DFT results

| Formula | Space group | System | Theory | Result |
|---|---|---|---|---|
| SrMgZn | P4/nmm | (101) surface, 7.9 Å film | r²SCAN | surface energy per unit area 0.7 J m⁻² |
| ScTe4 | P4/mcc | - | PET-MAD-S 1.6 (machine-learned potential) | atomic volume 32 Å3/atom |